Computed values

Within r2SCAN+rVV10, Ca3ThN3 (Pm-3m) is found to have a bulk modulus of 112 GPa. Ga₂Ge₂O₇ (P2/m, #10) was studied in DFT (r2SCAN), where its bulk modulus equals 203 GPa. Within DFT (r2SCAN), Na2ZnNiO4 (C2/c) is found to have a bulk modulus of 127 GPa. CdSiO3 (P-1) was studied in DFT (r2SCAN), where its bulk modulus equals 118 GPa. Within DFT (r2SCAN), ordered Li₃Ba₀.₅Ca₁.₅PN₄ (P2₁/c, #14) is found to have a bulk modulus of 71 GPa. Ga₃Nb (I4/mmm, #139) was studied in DFT (r2SCAN), where its bulk modulus equals 137 GPa. Within DFT (r2SCAN), Rh₂GeSb (Pmc2₁, #26) is found to have a bulk modulus of 153 GPa. SnFe₈Se₁₈ (P2₁/c, #14) was studied in r2SCAN+rVV10, where its bulk modulus equals 114 GPa. Within DFT (r2SCAN), CdAgSr₂BaS₃F₃ (P-4m2, #115) is found to have a bulk modulus of 60 GPa. Ge₇V₃O₂₀ (Cmmm, #65) was studied in r2SCAN+U, where its bulk modulus equals 256 GPa. Within r2SCAN+rVV10, LaTl₂Cl₅ (Pnma, #62) is found to have a bulk modulus of 26 GPa. Within r2SCAN+U, MnLuSm₂O₆ (P2₁/c, #14) is found to have a bulk modulus of 142 GPa.